| compound | symmetry | case | functional | remark | n_H(295 K) from the magnitude of the mean Hall coefficient [×10²² cm⁻³] | Hall mobility per nanometre of carrier mean free path (T = 295 K) [cm² V⁻¹ s⁻¹] |
|---|---|---|---|---|---|---|
| LuRuB4 | Pbam | r2SCAN structure, axes c < a < b | HSE06 + Boltzmann transport with a constant mean free path | the same calculation in r2SCAN missed its lab check | 0.870 | 1.95 |
| Ba3Ge5 | Cmcm | r2SCAN structure, axes b < a < c | PBEsol + Boltzmann transport with a constant mean free path | the same calculation in r2SCAN missed its lab check | 2.35 | 0.730 |
| hexagonal YPdAl | P-62m | r2SCAN structure | HSE06 + Boltzmann transport with a constant mean free path | the same calculation in r2SCAN missed its lab check; may not be converged; so anisotropic that a polycrystal's value can lie far from the mean | 7.64 | 0.632 |
| Y3Cu4Ge4 | Immm | r2SCAN structure, axes a < b < c | LAK + Boltzmann transport with a constant mean free path | the same calculation in r2SCAN missed its lab check; so anisotropic that a polycrystal's value can lie far from the mean | 0.750 | 2.71 |
| half-Heusler MgPdSb | F-43m | r2SCAN structure | r2SCAN + Boltzmann transport with a constant mean free path | this method missed its lab check | 2.63 | 2.08 |
| beta-LiPb | Pm-3m | r2SCAN structure | HSE06 + Boltzmann transport with a constant mean free path | the same calculation in r2SCAN missed its lab check; the lattice has imaginary phonons at 295 K in one or more functionals | 60.2 | 0.123 |
| Heusler Ni2NbAl | - | r2SCAN structure | r2SCAN + SOC + Boltzmann transport with a constant mean free path | the same calculation in r2SCAN missed its lab check; the lattice has imaginary phonons at 295 K in one or more functionals | 2.07 | 2.39 |
| YZn3 | Pnma | r2SCAN structure, axes b < a < c | r2SCAN + Boltzmann transport with a constant mean free path | this method missed its lab check | 1.89 | 1.89 |
| Ca5Pd2 | C2/c | r2SCAN structure, axes b < c < a | LAK + Boltzmann transport with a constant mean free path | the same calculation in r2SCAN missed its lab check | 1.56 | 1.54 |
| Hf5Sn4 | P63/mcm | r2SCAN structure | r2SCAN + SOC + Boltzmann transport with a constant mean free path | the same calculation in r2SCAN missed its lab check; so anisotropic that a polycrystal's value can lie far from the mean | 2.17 | 1.18 |
| MgAu2Ga | P63/mmc | r2SCAN structure | r2SCAN + Boltzmann transport with a constant mean free path | this method missed its lab check; so anisotropic that a polycrystal's value can lie far from the mean | 2.03 | 2.18 |
| TaPt3 | P21/m | r2SCAN structure, axes a < b < c | LAK + Boltzmann transport with a constant mean free path | the same calculation in r2SCAN missed its lab check; so anisotropic that a polycrystal's value can lie far from the mean | 1.24 | 1.74 |
| LuHCl | R-3m | r2SCAN structure | LAK + Boltzmann transport with a constant mean free path | the same calculation in r2SCAN missed its lab check; without dispersion, so weakly bound layers or chains may lie too far apart; so anisotropic that a polycrystal's value can lie far from the mean | 0.0875 | 8.02 |
| Lu3Cu4Ge4 | Immm | r2SCAN structure, axes a < b < c | HSE06 + Boltzmann transport with a constant mean free path | the same calculation in r2SCAN missed its lab check; so anisotropic that a polycrystal's value can lie far from the mean | 0.791 | 2.62 |
| NaPb3 | Pm-3m | r2SCAN structure | LAK + Boltzmann transport with a constant mean free path | the same calculation in r2SCAN missed its lab check | 6.01 | 1.02 |
| 1T-NiTe2 | P-3m1 | r2SCAN structure | HSE06 + Boltzmann transport with a constant mean free path | the same calculation in r2SCAN missed its lab check; without dispersion, so weakly bound layers or chains may lie too far apart | 1.59 | 2.45 |
| La3Pd5Si | Imma | r2SCAN structure, axes a < c < b | HSE06 + Boltzmann transport with a constant mean free path | the same calculation in r2SCAN missed its lab check | 1.05 | 1.93 |
| B2 LuHg | - | r2SCAN structure | r2SCAN + Boltzmann transport with a constant mean free path | this method missed its lab check | 6.15 | 0.849 |
| YGe3 | Cmcm | r2SCAN structure, axes c < a < b | PBEsol + Boltzmann transport with a constant mean free path | the same calculation in r2SCAN missed its lab check; so anisotropic that a polycrystal's value can lie far from the mean | 5.80 | 0.677 |
| LuNiGa | Pnma | r2SCAN structure, axes b < a < c | LAK + Boltzmann transport with a constant mean free path | the same calculation in r2SCAN missed its lab check; so anisotropic that a polycrystal's value can lie far from the mean | 2.23 | 1.90 |
| cubic Laves phase Al2La | - | r2SCAN structure | PBEsol + Boltzmann transport with a constant mean free path | the same calculation in r2SCAN missed its lab check | 3.20 | 1.23 |
| Y5Ge4 | Cmce | r2SCAN structure, axes b < c < a | LAK + Boltzmann transport with a constant mean free path | the same calculation in r2SCAN missed its lab check; so anisotropic that a polycrystal's value can lie far from the mean | 0.890 | 1.99 |
| Cs3Cu8Se6 | C2/m | r2SCAN structure, axes b < c < a | PBEsol + Boltzmann transport with a constant mean free path | the same calculation in r2SCAN missed its lab check; the mean Hall coefficient's sign depends on the scattering that is assumed; so anisotropic that a polycrystal's value can lie far from the mean | 1.60 | 0.678 |
| Mo5SiB2 T2 phase | - | r2SCAN structure | r2SCAN + Boltzmann transport with a constant mean free path | this method missed its lab check; the bands' parts of the mean Hall coefficient nearly cancel, so unequal scattering could change even its sign | 13.2 | 0.467 |
| OsAl | Pm-3m | r2SCAN structure | HSE06 + Boltzmann transport with a constant mean free path | the same calculation in r2SCAN missed its lab check | 4.59 | 2.41 |
| ZrTi2Ga4 | I4/mmm | r2SCAN structure | r2SCAN + Boltzmann transport with a constant mean free path | this method missed its lab check; so anisotropic that a polycrystal's value can lie far from the mean | 2.48 | 1.88 |
| BaAu2In2 | Pnma | r2SCAN structure, axes b < a < c | r2SCAN + Boltzmann transport with a constant mean free path | this method missed its lab check; so anisotropic that a polycrystal's value can lie far from the mean | 1.87 | 1.67 |
| LuPd2Si | Pnma | r2SCAN structure, axes c < b < a | r2SCAN + SOC + Boltzmann transport with a constant mean free path | the same calculation in r2SCAN missed its lab check; so anisotropic that a polycrystal's value can lie far from the mean | 1.31 | 1.62 |
| YNi2 | Fd-3m | r2SCAN structure | LAK + Boltzmann transport with a constant mean free path | the same calculation in r2SCAN missed its lab check; the mean Hall coefficient's sign depends on the scattering that is assumed | 3.39 | 0.832 |
| BaCu2Sb2 | P4/nmm | r2SCAN structure | r2SCAN + Boltzmann transport with a constant mean free path | this method missed its lab check; so anisotropic that a polycrystal's value can lie far from the mean | 1.10 | 2.86 |
| YNiB4 | I4/mmm | r2SCAN structure | HSE06 + Boltzmann transport with a constant mean free path | the same calculation in r2SCAN missed its lab check | 1.29 | 2.15 |
| Nb3Be2 | P4/mbm | r2SCAN structure | r2SCAN + Boltzmann transport with a constant mean free path | this method missed its lab check | 2.85 | 2.33 |